DFT results

Crystal; Space group; Method; Theoretical band gap [eV]
Li2MgNb4O8; P2/m; HSE; 2.27